DFT results

A surface Zr atom (bonded to 6 O and H, and to C of the adsorbate; 1.5 Å below the adsorbate-free surface's top heavy atom) beside intact adsorbed Hf(NEtMe)4 on pristine monoclinic ZrO₂(-111) (0.75 nm⁻² coverage) was studied in r²SCAN ΔSCF on r²SCAN+rVV10 geometries (remark: its lab check passed, but had no case like this; less sure, as electrons probably drifted into a level that the hole pulls down; less sure for a transition metal in a compound), where its XPS chemical shift of Zr 3d5/2 from the substrate component equals -0.10 eV and its final-state contribution to the Zr 3d5/2 core-level shift relative to the substrate peak equals -0.05 eV.